Relaxed structures from a DFT study of Rh(EtCp)(cod) adsorbed on Rh(211) precovered with 7.9 O per nm²

They can include metastable forms and reference structures, such as a clean host or a free molecule. Learned potentials proposed many of the starting structures, and made any amorphous part.

A slab (C15H21O14Rh121), relaxed in rev-vdW-DF2 with the first 60 atoms held:
171
Lattice="13.4753 0 0 -2.6951 13.2031 0 0 0 30" pbc="T T F"
Rh 6.738 0 6
Rh -0.27 1.32 6
Rh 6.199 2.641 6
Rh -0.808 3.961 6
Rh 5.66 5.281 6
Rh -1.347 6.601 6
Rh 5.121 7.922 6
Rh -1.887 9.242 6
Rh 4.582 10.562 6
Rh -2.426 11.883 6
Rh 2.156 0.44 6.778
Rh 8.624 1.76 6.778
Rh 1.617 3.081 6.778
Rh 8.085 4.401 6.778
Rh 1.078 5.721 6.778
Rh 7.546 7.042 6.778
Rh 0.539 8.362 6.778
Rh 7.007 9.682 6.778
Rh 0 11.002 6.778
Rh 6.468 12.323 6.778
Rh 11.05 0.88 7.556
Rh 4.043 2.2 7.556
Rh 10.511 3.521 7.556
Rh 3.504 4.841 7.556
Rh 9.972 6.161 7.556
Rh 2.965 7.482 7.556
Rh 9.433 8.802 7.556
Rh 2.426 10.122 7.556
Rh 8.894 11.443 7.556
Rh 1.887 12.763 7.556
Rh 0 0 8.334
Rh 6.468 1.32 8.334
Rh -0.539 2.641 8.334
Rh 5.929 3.961 8.334
Rh -1.078 5.281 8.334
Rh 5.39 6.601 8.334
Rh -1.617 7.922 8.334
Rh 4.851 9.242 8.334
Rh -2.156 10.562 8.334
Rh 4.312 11.883 8.334
Rh 8.894 0.44 9.112
Rh 1.887 1.76 9.112
Rh 8.355 3.081 9.112
Rh 1.347 4.401 9.112
Rh 7.816 5.721 9.112
Rh 0.808 7.042 9.112
Rh 7.277 8.362 9.112
Rh 0.27 9.682 9.112
Rh 6.738 11.002 9.112
Rh -0.269 12.323 9.112
Rh 4.312 0.88 9.89
Rh 10.78 2.2 9.89
Rh 3.773 3.521 9.89
Rh 10.241 4.841 9.89
Rh 3.234 6.161 9.89
Rh 9.702 7.482 9.89
Rh 2.695 8.802 9.89
Rh 9.163 10.122 9.89
Rh 2.156 11.443 9.89
Rh 8.624 12.763 9.89
Rh 13.199 1.307 10.634
Rh 6.187 2.658 10.643
Rh -0.805 3.942 10.627
Rh 5.646 5.297 10.634
Rh 12.123 6.585 10.621
Rh 4.563 10.584 10.648
Rh 11.048 11.866 10.643
Rh 6.723 0.038 10.662
Rh 5.091 7.949 10.659
Rh 11.567 9.214 10.676
Rh 2.144 0.406 11.433
Rh 1.627 3.063 11.382
Rh 8.086 4.409 11.377
Rh 1.085 5.686 11.43
Rh 7.517 7.056 11.407
Rh 0.496 8.334 11.431
Rh 6.958 9.694 11.424
Rh -0.013 10.983 11.385
Rh 6.47 12.342 11.375
Rh 8.591 1.77 11.496
Rh 11.066 0.874 12.187
Rh 4.026 2.186 12.185
Rh 10.526 3.522 12.166
Rh 3.521 4.841 12.185
Rh 9.948 6.164 12.186
Rh 2.96 7.461 12.152
Rh 9.407 8.821 12.16
Rh 2.393 10.113 12.189
Rh 8.896 11.449 12.213
Rh 1.887 12.744 12.161
Rh -1.04 5.212 12.904
Rh 10.78 13.175 12.947
Rh 12.907 2.597 13.043
Rh 5.914 4.068 12.978
Rh 5.346 6.667 12.98
Rh 11.262 10.491 13.028
Rh 4.292 11.992 12.982
Rh 6.445 1.439 13.095
Rh 11.868 7.797 13.073
Rh 4.791 9.315 13.091
Rh 1.881 1.664 13.744
Rh 7.797 5.83 13.723
Rh 0.804 6.944 13.736
Rh 7.203 8.408 13.712
Rh 0.263 9.59 13.749
Rh 6.712 11.051 13.721
Rh 1.337 4.325 13.819
Rh -0.315 12.257 13.829
Rh 8.893 0.544 13.865
Rh 8.366 3.197 13.861
Rh 10.833 2.304 14.521
Rh 4.297 0.69 14.58
Rh 3.966 3.314 14.595
Rh 10.449 5.052 14.585
Rh 3.33 6.092 14.623
Rh 9.601 7.599 14.596
Rh 2.618 8.631 14.594
Rh 2.314 11.253 14.613
O 5.371 12.143 14.647
Rh 8.737 12.848 14.635
O 0.508 2.704 14.697
O 6.944 4.368 14.677
Rh 9.088 10.192 14.695
O -1.12 10.602 14.663
O 11.343 6.806 14.834
O 5.533 2.114 14.878
O 3.88 10.033 14.862
O 2.596 4.395 15.386
O 8.164 8.623 15.443
O 10.109 0.736 15.496
O 9.607 3.563 15.457
O 1.748 7.145 15.459
O 9.873 11.664 15.539
O 0.933 12.328 15.456
H 5.451 5.619 15.881
H 5.747 8.269 16.041
C 4.714 6.283 16.364
C 5.096 7.66 16.666
H 5.438 10.54 16.739
H 8.934 5.694 17.027
C 3.976 5.849 17.562
H 8.066 7.84 17.569
H 3.55 4.858 17.702
C 4.434 8.108 17.84
C 5.537 10.401 17.825
H 6.533 9.977 18.025
C 8.873 5.862 18.115
H 3.442 9.951 18.105
H 8.699 3.71 18.192
H 6.352 3.818 18.176
Rh 5.928 6.423 18.349
C 7.976 7.06 18.333
H 5.495 11.397 18.288
H 9.907 6.084 18.444
C 3.731 6.978 18.383
C 4.421 9.509 18.371
C 8.352 4.573 18.781
C 6.834 4.536 18.852
H 3.108 6.996 19.275
H 4.446 9.474 19.473
C 7.404 7.429 19.569
H 7.066 8.466 19.671
H 8.772 4.453 19.791
C 6.066 4.982 19.948
H 5.072 4.537 20.073
H 8.688 6.248 20.831
C 7.688 6.704 20.875
C 6.621 5.639 21.19
H 5.78 6.116 21.719
H 7.722 7.437 21.696
H 7.025 4.875 21.882

A slab (C15H21O14Rh121), relaxed in rev-vdW-DF2 with the first 60 atoms held:
171
Lattice="13.4753 0 0 -2.6951 13.2031 0 0 0 30" pbc="T T F"
Rh 6.738 0 6
Rh -0.27 1.32 6
Rh 6.199 2.641 6
Rh -0.808 3.961 6
Rh 5.66 5.281 6
Rh -1.347 6.601 6
Rh 5.121 7.922 6
Rh -1.887 9.242 6
Rh 4.582 10.562 6
Rh -2.426 11.883 6
Rh 2.156 0.44 6.778
Rh 8.624 1.76 6.778
Rh 1.617 3.081 6.778
Rh 8.085 4.401 6.778
Rh 1.078 5.721 6.778
Rh 7.546 7.042 6.778
Rh 0.539 8.362 6.778
Rh 7.007 9.682 6.778
Rh 0 11.002 6.778
Rh 6.468 12.323 6.778
Rh 11.05 0.88 7.556
Rh 4.043 2.2 7.556
Rh 10.511 3.521 7.556
Rh 3.504 4.841 7.556
Rh 9.972 6.161 7.556
Rh 2.965 7.482 7.556
Rh 9.433 8.802 7.556
Rh 2.426 10.122 7.556
Rh 8.894 11.443 7.556
Rh 1.887 12.763 7.556
Rh 0 0 8.334
Rh 6.468 1.32 8.334
Rh -0.539 2.641 8.334
Rh 5.929 3.961 8.334
Rh -1.078 5.281 8.334
Rh 5.39 6.601 8.334
Rh -1.617 7.922 8.334
Rh 4.851 9.242 8.334
Rh -2.156 10.562 8.334
Rh 4.312 11.883 8.334
Rh 8.894 0.44 9.112
Rh 1.887 1.76 9.112
Rh 8.355 3.081 9.112
Rh 1.347 4.401 9.112
Rh 7.816 5.721 9.112
Rh 0.808 7.042 9.112
Rh 7.277 8.362 9.112
Rh 0.27 9.682 9.112
Rh 6.738 11.002 9.112
Rh -0.269 12.323 9.112
Rh 4.312 0.88 9.89
Rh 10.78 2.2 9.89
Rh 3.773 3.521 9.89
Rh 10.241 4.841 9.89
Rh 3.234 6.161 9.89
Rh 9.702 7.482 9.89
Rh 2.695 8.802 9.89
Rh 9.163 10.122 9.89
Rh 2.156 11.443 9.89
Rh 8.624 12.763 9.89
Rh 12.657 3.975 10.618
Rh 5.649 5.248 10.647
Rh 12.107 6.631 10.634
Rh 5.117 7.905 10.612
Rh 11.031 11.903 10.646
Rh 4.04 13.184 10.646
Rh 13.19 1.357 10.659
Rh 6.187 2.613 10.689
Rh 11.562 9.27 10.677
Rh 4.57 10.532 10.668
Rh 2.146 0.457 11.38
Rh 8.085 4.379 11.361
Rh 1.069 5.746 11.404
Rh 7.531 7.017 11.404
Rh 0.521 8.382 11.381
Rh 6.976 9.653 11.425
Rh 6.461 12.308 11.384
Rh 8.602 1.734 11.455
Rh 1.593 3.093 11.46
Rh -0.045 11.004 11.458
Rh 11.047 0.869 12.151
Rh 4.037 2.22 12.173
Rh 10.482 3.532 12.199
Rh 3.523 4.836 12.176
Rh 9.972 6.147 12.198
Rh 2.938 7.492 12.183
Rh 9.436 8.773 12.166
Rh 2.394 10.137 12.164
Rh 8.865 11.431 12.191
Rh 1.874 12.774 12.191
Rh -1.06 5.364 12.894
Rh 5.393 6.524 12.917
Rh 13.43 0.112 12.977
Rh 4.873 9.11 13.04
Rh 4.324 11.763 12.993
Rh 6.499 1.205 13.081
Rh -0.541 2.788 13.058
Rh 5.898 3.887 13.121
Rh 11.783 7.965 13.075
Rh 11.25 10.658 13.085
Rh 1.321 4.562 13.73
Rh 7.796 5.636 13.672
Rh 0.773 7.146 13.733
Rh 7.286 8.249 13.715
Rh 6.772 10.873 13.745
Rh -0.285 12.406 13.736
Rh 8.928 0.359 13.829
Rh 1.829 1.912 13.844
Rh 8.422 3.006 13.768
Rh 0.184 9.819 13.867
O 1.031 0.272 14.634
Rh 4.244 1.103 14.596
Rh 10.809 2.035 14.552
Rh 3.33 6.414 14.591
Rh 9.64 7.245 14.622
Rh 2.673 9.03 14.589
Rh 9.105 9.872 14.644
Rh 2.223 11.744 14.649
Rh 8.806 12.543 14.634
Rh 3.74 3.732 14.7
O 7.119 4.104 14.722
Rh 10.789 4.726 14.704
O -0.602 8.162 14.708
O 5.408 11.897 14.656
O 4.356 8.1 14.794
O 5.924 0.244 14.87
O 12.185 3.324 14.918
O 10.355 11.297 14.862
O 2.289 4.977 15.395
O 1.389 10.18 15.442
O 10.148 0.459 15.472
O 2.897 2.106 15.524
O 8.204 8.38 15.491
O 10.379 6.069 15.904
H 5.674 3.358 16.118
H 5.959 6.021 16.08
C 4.928 4.052 16.54
C 5.305 5.455 16.743
H 5.696 8.348 16.722
H 8.946 3.21 16.904
H 8.299 5.474 17.264
C 4.197 3.693 17.76
C 5.73 8.281 17.818
C 4.652 5.968 17.901
H 3.778 2.709 17.963
C 9.037 3.518 17.96
H 3.634 7.808 18.034
H 10.116 3.708 18.125
C 8.248 4.797 18.125
H 6.724 7.903 18.098
H 5.634 9.302 18.213
H 8.769 1.41 18.368
Rh 6.188 4.303 18.441
C 4.609 7.394 18.358
C 3.971 4.868 18.52
H 6.443 1.666 18.598
C 8.535 2.368 18.857
C 7.035 2.443 19.098
H 3.376 4.935 19.429
C 7.854 5.356 19.359
H 7.591 6.418 19.359
H 4.589 7.412 19.46
H 9.066 2.36 19.821
C 6.425 3.085 20.2
H 5.429 2.731 20.49
H 9.206 4.255 20.623
C 8.245 4.782 20.711
C 7.159 3.849 21.277
H 8.416 5.61 21.417
H 6.417 4.451 21.825
H 7.593 3.149 22.018

A slab (C15H21O14Rh121), relaxed in rev-vdW-DF2 with the first 60 atoms held:
171
Lattice="13.4753 0 0 -2.6951 13.2031 0 0 0 30" pbc="T T F"
Rh 6.738 0 6
Rh -0.27 1.32 6
Rh 6.199 2.641 6
Rh -0.808 3.961 6
Rh 5.66 5.281 6
Rh -1.347 6.601 6
Rh 5.121 7.922 6
Rh -1.887 9.242 6
Rh 4.582 10.562 6
Rh -2.426 11.883 6
Rh 2.156 0.44 6.778
Rh 8.624 1.76 6.778
Rh 1.617 3.081 6.778
Rh 8.085 4.401 6.778
Rh 1.078 5.721 6.778
Rh 7.546 7.042 6.778
Rh 0.539 8.362 6.778
Rh 7.007 9.682 6.778
Rh 0 11.002 6.778
Rh 6.468 12.323 6.778
Rh 11.05 0.88 7.556
Rh 4.043 2.2 7.556
Rh 10.511 3.521 7.556
Rh 3.504 4.841 7.556
Rh 9.972 6.161 7.556
Rh 2.965 7.482 7.556
Rh 9.433 8.802 7.556
Rh 2.426 10.122 7.556
Rh 8.894 11.443 7.556
Rh 1.887 12.763 7.556
Rh 0 0 8.334
Rh 6.468 1.32 8.334
Rh -0.539 2.641 8.334
Rh 5.929 3.961 8.334
Rh -1.078 5.281 8.334
Rh 5.39 6.601 8.334
Rh -1.617 7.922 8.334
Rh 4.851 9.242 8.334
Rh -2.156 10.562 8.334
Rh 4.312 11.883 8.334
Rh 8.894 0.44 9.112
Rh 1.887 1.76 9.112
Rh 8.355 3.081 9.112
Rh 1.347 4.401 9.112
Rh 7.816 5.721 9.112
Rh 0.808 7.042 9.112
Rh 7.277 8.362 9.112
Rh 0.27 9.682 9.112
Rh 6.738 11.002 9.112
Rh -0.269 12.323 9.112
Rh 4.312 0.88 9.89
Rh 10.78 2.2 9.89
Rh 3.773 3.521 9.89
Rh 10.241 4.841 9.89
Rh 3.234 6.161 9.89
Rh 9.702 7.482 9.89
Rh 2.695 8.802 9.89
Rh 9.163 10.122 9.89
Rh 2.156 11.443 9.89
Rh 8.624 12.763 9.89
Rh 12.66 3.956 10.645
Rh -1.345 6.601 10.623
Rh 5.098 7.916 10.625
Rh 11.575 9.244 10.641
Rh 4.565 10.57 10.642
Rh 6.735 0.005 10.658
Rh 13.203 1.322 10.662
Rh 6.201 2.638 10.659
Rh 5.653 5.272 10.652
Rh -2.425 11.886 10.658
Rh 2.146 0.443 11.442
Rh 8.617 1.755 11.441
Rh 1.617 3.074 11.426
Rh 8.091 4.397 11.411
Rh 1.08 5.703 11.431
Rh 7.528 7.032 11.434
Rh 0.525 8.366 11.404
Rh 6.989 9.682 11.391
Rh -0.011 11.013 11.41
Rh 6.461 12.344 11.386
Rh 11.041 0.885 12.198
Rh 4.043 2.201 12.179
Rh 10.492 3.52 12.179
Rh 3.49 4.861 12.213
Rh 9.971 6.156 12.159
Rh 2.948 7.476 12.231
Rh 9.445 8.802 12.154
Rh 2.405 10.105 12.203
Rh 8.887 11.442 12.186
Rh 1.882 12.763 12.183
Rh 4.865 9.209 12.938
Rh 13.437 0 13.008
Rh 6.438 1.302 13.032
Rh 12.873 2.666 13.024
Rh 5.867 3.977 13.013
Rh 12.377 5.319 12.988
Rh 5.366 6.631 12.973
Rh 11.827 7.892 12.995
Rh 11.264 10.517 13.023
Rh 4.282 11.859 13.029
Rh 0.734 7.061 13.715
Rh 7.25 8.39 13.708
Rh 0.298 9.616 13.737
Rh 6.714 10.986 13.657
Rh 1.319 4.491 13.8
Rh 7.772 5.76 13.799
Rh 8.888 0.357 14.232
Rh 1.819 1.779 14.206
Rh 8.302 3.087 14.17
Rh -0.299 12.277 14.15
Rh 4.353 0.881 14.547
Rh 10.838 2.18 14.537
Rh 3.825 3.502 14.52
Rh 10.347 4.864 14.505
Rh 9.723 7.54 14.484
Rh 9.125 10.151 14.541
Rh 2.18 11.391 14.475
Rh 2.742 8.881 14.566
Rh 8.693 12.719 14.569
O 0.842 0.16 14.741
O 0.323 3.005 14.715
O 6.795 4.291 14.705
Rh 3.281 6.292 14.738
O -1.151 10.553 14.691
O 5.286 11.86 14.739
O 7.332 1.471 14.762
O 2.507 4.654 15.446
O 9.024 5.996 15.435
O 8.271 8.584 15.43
H 5.355 9.487 15.493
O 9.715 3.379 15.613
O 1.093 12.47 15.622
O 10.243 0.69 15.683
O 3.219 2.028 15.658
H 5.788 6.881 15.707
C 4.568 8.783 15.779
C 4.81 7.333 15.892
H -1.047 8.746 15.889
O 9.009 11.42 15.933
H 11.927 5.494 16.017
Rh 1.263 7.402 16.326
H 3.614 11.29 16.528
H 0.639 4.748 16.641
C 3.52 9.153 16.686
C 3.86 6.822 16.834
H 10.777 7.373 16.821
C -0.735 8.22 16.792
C 12.213 5.776 17.056
C 0.225 5.618 17.155
H 3.962 5.862 17.339
C 11.748 7.207 17.32
H 0.577 9.839 17.259
C 3.426 10.521 17.301
C 3.064 7.934 17.364
C 0.237 8.851 17.589
H 11.702 5.043 17.71
H 2.419 10.707 17.703
H 5.494 10.573 18.007
C 1.024 6.196 18.155
H 1.988 5.705 18.317
H 11.566 7.379 18.392
H 2.828 7.972 18.428
C 4.478 10.694 18.41
H 4.405 11.699 18.85
C 0.417 8.533 19.053
H 4.338 9.956 19.215
C 0.513 7.014 19.335
H 1.322 9.04 19.42
H -0.466 6.62 19.646
H -0.418 8.979 19.624
H 1.185 6.85 20.19

A slab (C15H21O14Rh121), relaxed in rev-vdW-DF2 with the first 60 atoms held:
171
Lattice="13.4753 0 0 -2.6951 13.2031 0 0 0 30" pbc="T T F"
Rh 6.738 0 6
Rh -0.27 1.32 6
Rh 6.199 2.641 6
Rh -0.808 3.961 6
Rh 5.66 5.281 6
Rh -1.347 6.601 6
Rh 5.121 7.922 6
Rh -1.887 9.242 6
Rh 4.582 10.562 6
Rh -2.426 11.883 6
Rh 2.156 0.44 6.778
Rh 8.624 1.76 6.778
Rh 1.617 3.081 6.778
Rh 8.085 4.401 6.778
Rh 1.078 5.721 6.778
Rh 7.546 7.042 6.778
Rh 0.539 8.362 6.778
Rh 7.007 9.682 6.778
Rh 0 11.002 6.778
Rh 6.468 12.323 6.778
Rh 11.05 0.88 7.556
Rh 4.043 2.2 7.556
Rh 10.511 3.521 7.556
Rh 3.504 4.841 7.556
Rh 9.972 6.161 7.556
Rh 2.965 7.482 7.556
Rh 9.433 8.802 7.556
Rh 2.426 10.122 7.556
Rh 8.894 11.443 7.556
Rh 1.887 12.763 7.556
Rh 0 0 8.334
Rh 6.468 1.32 8.334
Rh -0.539 2.641 8.334
Rh 5.929 3.961 8.334
Rh -1.078 5.281 8.334
Rh 5.39 6.601 8.334
Rh -1.617 7.922 8.334
Rh 4.851 9.242 8.334
Rh -2.156 10.562 8.334
Rh 4.312 11.883 8.334
Rh 8.894 0.44 9.112
Rh 1.887 1.76 9.112
Rh 8.355 3.081 9.112
Rh 1.347 4.401 9.112
Rh 7.816 5.721 9.112
Rh 0.808 7.042 9.112
Rh 7.277 8.362 9.112
Rh 0.27 9.682 9.112
Rh 6.738 11.002 9.112
Rh -0.269 12.323 9.112
Rh 4.312 0.88 9.89
Rh 10.78 2.2 9.89
Rh 3.773 3.521 9.89
Rh 10.241 4.841 9.89
Rh 3.234 6.161 9.89
Rh 9.702 7.482 9.89
Rh 2.695 8.802 9.89
Rh 9.163 10.122 9.89
Rh 2.156 11.443 9.89
Rh 8.624 12.763 9.89
Rh 12.656 3.975 10.617
Rh 5.648 5.248 10.647
Rh 12.106 6.633 10.633
Rh 5.116 7.906 10.61
Rh 11.031 11.903 10.646
Rh 4.04 13.184 10.645
Rh 13.189 1.355 10.657
Rh 6.187 2.613 10.687
Rh 11.562 9.271 10.677
Rh 4.569 10.531 10.668
Rh 2.147 0.457 11.379
Rh 8.084 4.378 11.36
Rh 1.069 5.751 11.398
Rh 7.53 7.017 11.405
Rh 0.522 8.382 11.384
Rh 6.977 9.653 11.423
Rh 6.46 12.307 11.384
Rh 8.603 1.735 11.456
Rh 1.592 3.092 11.457
Rh -0.046 11.004 11.46
Rh 11.048 0.871 12.153
Rh 4.037 2.222 12.169
Rh 10.479 3.533 12.201
Rh 3.518 4.838 12.189
Rh 9.971 6.149 12.197
Rh 2.942 7.483 12.2
Rh 9.439 8.772 12.168
Rh 2.392 10.137 12.161
Rh 8.865 11.431 12.19
Rh 1.874 12.775 12.19
Rh -1.063 5.362 12.89
Rh 5.394 6.531 12.908
Rh 13.432 0.113 12.977
Rh 4.876 9.115 13.03
Rh 4.318 11.764 12.992
Rh 6.499 1.206 13.079
Rh -0.549 2.782 13.054
Rh 5.897 3.886 13.119
Rh 11.789 7.962 13.074
Rh 11.25 10.66 13.086
Rh 1.299 4.559 13.714
Rh 7.797 5.631 13.671
Rh 0.791 7.146 13.735
Rh 7.287 8.248 13.716
Rh 6.773 10.875 13.743
Rh -0.283 12.413 13.735
Rh 8.928 0.358 13.825
Rh 1.832 1.917 13.84
Rh 8.415 3.008 13.771
Rh 0.18 9.82 13.868
O 1.034 0.28 14.635
Rh 4.253 1.129 14.597
Rh 10.802 2.04 14.556
Rh 9.64 7.25 14.62
Rh 2.67 9.068 14.592
Rh 9.102 9.873 14.648
Rh 8.807 12.543 14.631
Rh 3.741 3.755 14.694
O 7.103 4.098 14.727
Rh 10.794 4.73 14.705
Rh 3.402 6.475 14.682
O -0.592 8.154 14.706
Rh 2.215 11.764 14.653
O 5.406 11.896 14.652
O 4.386 8.207 14.8
O 5.925 0.257 14.87
O 12.184 3.323 14.92
O 10.355 11.296 14.862
O 2.272 5.005 15.341
O 1.371 10.199 15.443
O 10.149 0.457 15.466
O 2.898 2.133 15.514
O 8.196 8.379 15.497
H 5.901 6.09 15.713
O 10.416 6.09 15.894
H 5.634 3.481 16.361
C 5.165 5.678 16.404
C 4.879 4.245 16.585
H 8.062 5.459 16.8
C 4.35 6.425 17.314
H 4.296 7.509 17.378
H 2.748 2.507 17.726
H 8.715 3.41 17.802
C 4.045 4.164 17.79
C 8.032 5.415 17.895
H 7.414 7.458 17.939
C 3.696 5.489 18.173
H 4.341 2.135 18.35
C 3.539 2.892 18.394
Rh 5.956 5.236 18.41
C 8.8 4.262 18.496
H 9.878 4.512 18.54
C 7.66 6.594 18.567
H 3.023 5.752 18.986
C 2.994 3.021 19.814
H 2.134 3.705 19.854
C 8.267 3.843 19.881
H 8.489 2.778 20.045
C 6.764 4.06 20.006
C 8.034 6.896 20.006
H 6.164 3.144 20.065
H 8.212 7.976 20.111
H 2.652 2.043 20.179
H 8.987 6.404 20.248
H 3.757 3.394 20.513
C 6.175 5.237 20.534
H 8.787 4.389 20.683
H 5.178 5.135 20.979
C 6.93 6.465 20.991
H 6.2 7.283 21.091
H 7.35 6.304 22.003

A slab (C15H21O14Rh121), relaxed in rev-vdW-DF2 with the first 60 atoms held:
171
Lattice="13.4753 0 0 -2.6951 13.2031 0 0 0 30" pbc="T T F"
Rh 6.738 0 6
Rh -0.27 1.32 6
Rh 6.199 2.641 6
Rh -0.808 3.961 6
Rh 5.66 5.281 6
Rh -1.347 6.601 6
Rh 5.121 7.922 6
Rh -1.887 9.242 6
Rh 4.582 10.562 6
Rh -2.426 11.883 6
Rh 2.156 0.44 6.778
Rh 8.624 1.76 6.778
Rh 1.617 3.081 6.778
Rh 8.085 4.401 6.778
Rh 1.078 5.721 6.778
Rh 7.546 7.042 6.778
Rh 0.539 8.362 6.778
Rh 7.007 9.682 6.778
Rh 0 11.002 6.778
Rh 6.468 12.323 6.778
Rh 11.05 0.88 7.556
Rh 4.043 2.2 7.556
Rh 10.511 3.521 7.556
Rh 3.504 4.841 7.556
Rh 9.972 6.161 7.556
Rh 2.965 7.482 7.556
Rh 9.433 8.802 7.556
Rh 2.426 10.122 7.556
Rh 8.894 11.443 7.556
Rh 1.887 12.763 7.556
Rh 0 0 8.334
Rh 6.468 1.32 8.334
Rh -0.539 2.641 8.334
Rh 5.929 3.961 8.334
Rh -1.078 5.281 8.334
Rh 5.39 6.601 8.334
Rh -1.617 7.922 8.334
Rh 4.851 9.242 8.334
Rh -2.156 10.562 8.334
Rh 4.312 11.883 8.334
Rh 8.894 0.44 9.112
Rh 1.887 1.76 9.112
Rh 8.355 3.081 9.112
Rh 1.347 4.401 9.112
Rh 7.816 5.721 9.112
Rh 0.808 7.042 9.112
Rh 7.277 8.362 9.112
Rh 0.27 9.682 9.112
Rh 6.738 11.002 9.112
Rh -0.269 12.323 9.112
Rh 4.312 0.88 9.89
Rh 10.78 2.2 9.89
Rh 3.773 3.521 9.89
Rh 10.241 4.841 9.89
Rh 3.234 6.161 9.89
Rh 9.702 7.482 9.89
Rh 2.695 8.802 9.89
Rh 9.163 10.122 9.89
Rh 2.156 11.443 9.89
Rh 8.624 12.763 9.89
Rh 12.656 3.974 10.621
Rh 5.651 5.249 10.643
Rh 12.106 6.63 10.637
Rh 5.117 7.904 10.612
Rh 11.031 11.903 10.644
Rh 4.041 13.185 10.644
Rh 13.189 1.356 10.661
Rh 6.19 2.614 10.688
Rh 11.561 9.27 10.677
Rh 4.571 10.531 10.667
Rh 2.147 0.456 11.38
Rh 8.085 4.38 11.365
Rh 1.065 5.745 11.402
Rh 7.53 7.016 11.405
Rh 0.52 8.384 11.377
Rh 6.977 9.653 11.423
Rh 6.463 12.309 11.383
Rh 8.603 1.737 11.46
Rh 1.585 3.088 11.467
Rh -0.044 11.005 11.456
Rh 11.047 0.871 12.153
Rh 4.037 2.22 12.174
Rh 10.478 3.53 12.201
Rh 3.517 4.838 12.159
Rh 9.967 6.145 12.199
Rh 2.939 7.49 12.183
Rh 9.435 8.771 12.165
Rh 2.395 10.137 12.163
Rh 8.867 11.431 12.189
Rh 1.875 12.774 12.19
Rh -1.057 5.361 12.904
Rh 5.397 6.522 12.913
Rh 13.434 0.115 12.978
Rh 4.876 9.11 13.038
Rh 4.327 11.763 12.987
Rh 6.498 1.206 13.075
Rh -0.547 2.786 13.07
Rh 5.902 3.887 13.129
Rh 11.781 7.962 13.074
Rh 11.254 10.659 13.081
Rh 1.315 4.567 13.736
Rh 7.785 5.63 13.688
Rh 0.775 7.147 13.722
Rh 7.283 8.247 13.715
Rh 6.773 10.874 13.742
Rh -0.282 12.406 13.743
Rh 8.925 0.361 13.825
Rh 8.403 3.015 13.784
Rh 1.827 1.894 13.875
Rh 0.193 9.813 13.856
O 1.026 0.263 14.646
Rh 4.26 1.101 14.61
Rh 10.8 2.04 14.557
Rh 3.721 3.698 14.559
Rh 3.365 6.406 14.592
Rh 9.633 7.252 14.617
Rh 2.682 9.007 14.578
Rh 9.103 9.879 14.633
Rh 2.226 11.733 14.637
O 5.409 11.897 14.649
Rh 8.801 12.548 14.629
O 7.081 4.106 14.739
Rh 10.755 4.727 14.691
O -0.607 8.156 14.712
O 4.369 8.094 14.804
O 5.93 0.227 14.859
O 12.169 3.337 14.923
O 10.352 11.304 14.851
O 2.373 4.951 15.385
O 1.408 10.166 15.44
O 10.143 0.46 15.464
O 2.955 2.14 15.54
O 8.199 8.391 15.484
O 10.359 6.07 15.901
H -0.806 10.163 16.441
H 0.628 7.775 16.677
H 11.085 8.445 16.941
H -2.22 12.346 17.086
H 0.864 4.721 17.294
C -1.463 10.338 17.298
H 12.139 5.972 17.43
C 11.06 9.337 17.579
H -0.541 12.224 17.603
C -1.539 11.777 17.749
H -0.475 3.669 17.802
C 0.694 7.863 17.76
H 8.984 8.924 17.924
C 0.139 4.532 18.099
H 2.097 9.603 18.051
H 9.421 10.611 18.156
C -0.751 5.764 18.339
C 9.765 9.58 18.335
C 1.477 8.822 18.484
C 0.053 6.972 18.692
Rh -0.705 9.106 18.905
H 0.701 4.265 19.006
H 11.999 5.555 19.143
C -1.951 11.924 19.226
H 10.43 11.991 19.319
H -1.554 12.873 19.617
C 9.912 9.306 19.846
C 1.248 8.588 19.874
C 0.38 7.453 19.998
H 9.717 8.238 20.031
C -1.437 10.78 20.088
C 11.292 9.618 20.384
H 9.143 9.862 20.417
H 1.67 9.159 20.697
H -0.635 11.04 20.787
H 0.024 7.023 20.933
H 11.549 9.088 21.309
